1. monoclinic hafnium(IV) oxide (space group P2₁/c, #14), substitutional bromine on the oxygen site, Wyckoff position 4e, coordinated by 3 Hf and 1 O at an average distance of 2.19 Å: DD-RSH-CAM nearest-neighbour Br–O distance, charge state +3 1.96 Å, Br dopant offset from the lattice site at q = +3 1.58 Å